We ran GGA-PBEsol on MgB2Se4 in I4/m and found that its formation energy is -0.36 eV per atom.
When VMn2Ge in P4/mmm is calculated with OFR2, the density of states within about 0.2 eV of the Fermi level is 0.509 states/eV per atom, the mean Fermi velocity is 2.610 10⁵ m/s, the spin polarisation near the Fermi level is -91.93 % and the largest spin moment on one atom is 0.769 μB.
When Pb3Zn2S4Se in R3m is calculated with PET-OMat-S (machine-learned potential) (remark: doubtful: it relaxed to a cell whose proportions differ from the given one's by over 8%; without LO-TO splitting), the highest zone-center phonon is 274 cm⁻¹.
We ran PET-MAD-S 1.6 (machine-learned potential) on Ba3Sn5 in Cmcm (+2% biaxial strain in the (001) plane) and found that its energy relative to the unstrained cell is 4.942 meV/atom and its mean in-plane stress, positive in tension is 1.060 GPa.
When C3F6 in P-1 (at 2 GPa) is calculated with r²SCAN+D4, the calculated smallest direct gap is 5.404 eV.
We ran PET-OMAD-S (machine-learned potential) on TiPdAu6 in C2/m and found that its formation energy is -0.23 eV per atom.
We ran MS2 on GeH2I2 in C2/m and found that its electron effective mass is 0.35 electron masses.
We ran GGA-PBEsol on LaCrCl2F4 in I4/mmm (spins alternating (110) planes) and found that its volume is 22.4 Å³ per atom.
We ran GGA-PBEsol on Hf2CoAl3 in Cmmm (on the lattice of Ti2CoAl3) and found that its density of states within about 0.2 eV of the Fermi level is 0.729 states/eV per atom.
When Ca3In2O6 in I4/mmm (at 3 GPa) is calculated with HSE, the reflectance at 589 nm is 9.964 %, the refractive index at 589 nm is 1.923, the extinction coefficient at 589 nm is 0.000, the refractive index at 193 nm is 2.313 and the extinction coefficient at 193 nm is 0.359.
We ran rVV10 on C15H10Te2 in P-1 and found that its formation energy is 0.06 eV per atom.
When EuCu4Sn2 in I4/mcm is calculated with GGA-PBEsol, the density is 8.681 g/cm³, the mean distance to the nearest neighbour is 2.629 Å, the lattice constant a is 7.983 Å, the lattice constant c is 7.727 Å and the mean distance from the Eu site to its 18 nearest neighbours is 3.423 Å.